r2SCAN gives monoclinic Al4AmGd3O12 [Pm] a hull distance of 5 meV per atom, an energy of cohesion of 6.65 eV/atom, a mass per unit volume of 8.08 g/cm³ and a ΔEf with SOC of -3.514 eV/atom.

r2SCAN gives rhombohedral Hf3MgRh4 [R-3m] an interband ε2 at 3 eV of 13 and an interband ε2 at 5 eV of 14.

r2SCAN shifted to the HSE06 gap gives monoclinic AsBaO5Sc [C2/c] a direct optical absorption onset E_onset at 1 μm⁻¹ of 5.15 eV, a calculated absorption onset energy minus bandgap of 0.36 eV, a direct optical absorption onset E_onset at 10 μm⁻¹ of 6.34 eV, an absorption coefficient at 589 nm from direct transitions of 0.00 per μm and a limiting efficiency of a 0.5-micrometre-thick solar cell based on the direct absorption spectrum of 0.0 %.

r2SCAN gives orthorhombic molybdenum trioxide [Cmcm] an elastic constant C44 of 59.5 GPa, an elastic constant C55 of 58.4 GPa and an elastic constant C66 of 33.9 GPa.

r2SCAN gives tetragonal Ba2Ga4In3Sn [P-4m2] a calculated SOC-corrected band gap of 0.00 eV.

r2SCAN gives rhombohedral Au4CuLaMg2 [R-3m] a real permittivity ε′ at 633 nm of -17 and an ε2 at 633 nm of 17.

r2SCAN gives TaCrNi14 [P4/mmm] an average volume of tantalum atoms by Bader partitioning of 12.1 Å3, an average volume of chromium atoms by Bader partitioning of 9.7 Å3 and an average volume of nickel atoms by Bader partitioning of 11.0 Å3.

r2SCAN+rVV10 shifted to the HSE06 gap predicts that triclinic C4H6N4O4 [P-1] has a static refractive index n(0) of 1.73, a high-frequency dielectric constant of 3.00, a real part of the complex refractive index at 589 nm of 1.78, a long-wavelength birefringence of 0.501, a birefringence at a wavelength of 589 nm of 0.568 and an Abbe number (νd) of 21.

r2SCAN+U shifted to the HSE06 gap gives monoclinic AsCeO3 [P21/m] an index of refraction at 589 nm for light polarized 6° from the c-axis of 2.06, a real part of the refractive index for E ∥ b at 589 nm of 2.08 and a refractive index at 589 nm for light polarized almost perpendicular to the bc plane of 2.11.

HSE06 gives orthorhombic BCaO4Pr [Pnma] (remark: 4f levels left out) a calculated direct band gap of 5.52 eV.

r2SCAN predicts that orthorhombic Pt4ScSi2Zr [Amm2] has a (ρλ)_max (worst transport axis) of 43.8 ×10⁻¹⁶ Ω m².

r2SCAN gives Pd6AgSn [P4/mmm] a formation energy of -0.3 eV/atom.

r2SCAN predicts that trigonal AgB2F8In [P-3] has an electron effective mass m* of 0.78 m_e.

HSE06 gives monoclinic CrF6Sn2 [C2/c] a largest magnitude of the magnetisation integrated over one Cr-centred atomic sphere of 3.14 μB.

r2SCAN+rVV10 predicts that triclinic ClF3Os [P-1] has an atomic volume of 16 Å³/atom.

r2SCAN+rVV10 shifted to the HSE06 gap predicts that K2PmDySe4 [P2/m] (remark: 4f levels left out) has a calculated absorption onset energy minus bandgap of 0.67 eV, a direct optical absorption onset E_onset at 10 μm⁻¹ of 3.46 eV, an absorption coefficient at 589 nm from direct transitions of 0.00 per μm and a limiting efficiency of a 0.5-micrometre-thick solar cell based on the direct absorption spectrum of 2.3 %.

r2SCAN+rVV10 predicts that monoclinic Cs2SbTl [P21/m] has a calculated direct band gap of 0.59 eV and a calculated SOC-corrected band gap of 0.51 eV.

r2SCAN gives Fe3Ir [R-3m] an abs(m_spin) on Fe (SOC) of 3.00 μB, an abs(m_spin) on Ir (SOC) of 0.81 μB and a total spin mag. moment incl. SO coupling of 9.44 μB per formula unit.

HSE06 gives orthorhombic HfRb2S2Se [Cmcm] a calculated E_gap of 2.6 eV.

r2SCAN gives cubic Pd2PtSn [F-43m] a Pd 4d electron count per atom (filled states) of 9.4, a normalized first moment of the occupied Pd 4d projected density of states about EF of -2.77 eV, a Pt 5d electron count per atom (filled states) of 9.1, a normalized first moment of the occupied Pt 5d projected density of states about EF of -3.31 eV, a Sn 5s electron count per atom (filled states) of 1.3 and a normalized first moment of the occupied Sn 5s projected density of states about EF of -8.40 eV.

r2SCAN predicts that rhombohedral Ag7In2Sr3 [R-3m] has an interband ε2 at 0.5 eV of 152, an interband ε2 at 0.75 eV of 67, an interband ε2 at 1 eV of 39, an interband ε2 at 1.25 eV of 25, an interband ε2 at 1.5 eV of 20 and an interband ε2 at 2 eV of 9.9.

r2SCAN+rVV10 predicts that Rb3Ce3CrSe8 [R-3m] has a Ce-5d N(EF) per eV per Ce atom of 0.010, a Ce-4f N(EF) per eV per Ce atom of 4.60, a Cr-3d N(EF) per eV per Cr atom of 0.006 and a Se-4p N(EF) per eV per Se atom of 0.003.

r2SCAN+rVV10 gives InIrF6 [C2/m] a bulk-to-shear modulus ratio of 2.35, a speed of sound (longitudinal) of 3.57 km/s, a transverse acoustic velocity of 1.86 km/s, a Debye-averaged speed of sound of 2.08 km/s, a Debye characteristic temperature of 263 K and a minimum lattice thermal conductivity κ_min of 0.73 W/mK.

r2SCAN gives hexagonal B6BaEu6H2O26Si3 [P6mm] a m* of holes parallel to the (001) plane of 15 m_e and a hole eff. mass (c direction) of 4.7 m_e.

r2SCAN gives La2ScRh3As4 [P-4m2] a formation energy of -1.2 eV/atom.

r2SCAN+U gives triclinic BiMnO5V [P-1] a hull distance of 34 meV per atom, a mass per unit volume of 5.97 g/cm³ and a ΔEf with SOC of -1.987 eV/atom.

r2SCAN gives rhombohedral Al3Hf2Zn [R-3m] a Hf-5d N(EF) per eV per Hf atom of 0.77, a Zn-3d N(EF) per eV per Zn atom of 0.012 and an Al-3p N(EF) per eV per Al atom of 0.078.

r2SCAN predicts that Ti3Bi [P21/m] has a DOS at the Fermi level (SOC included) of 1.02 per eV per atom.

r2SCAN gives tetragonal Cu4HfS4 [I-42m] a calculated aV (lowest direct gap) of -3.38 eV and a bulk modulus −V(∂P/∂V) of 80.1 GPa.

r2SCAN+rVV10 gives triclinic Br8KLiNp2 [P-1] an electron effective mass along a direction 2° from [001] of 12 m_e.

r2SCAN gives rhombohedral Fe9HfLa2 [R-3m] a magnetization M of 1.7 Bohr magnetons per atom.

r2SCAN predicts that orthorhombic Cu3Ga4Hf2 [Cmce] has a plasma energy of 3.87 eV, a root mean square (RMS) electron velocity on the Fermi surface of 5.42 ×10⁵ m/s, a ρλ of 18.9 ×10⁻¹⁶ Ω m², a lowest Drude plasma frequency of 3.16 eV, a highest plasma frequency ωp in any direction of 4.53 eV and an electrical resistivity times electron mean free path (ρ·λ) for transport along the best axis of 14.0 ×10⁻¹⁶ Ω m².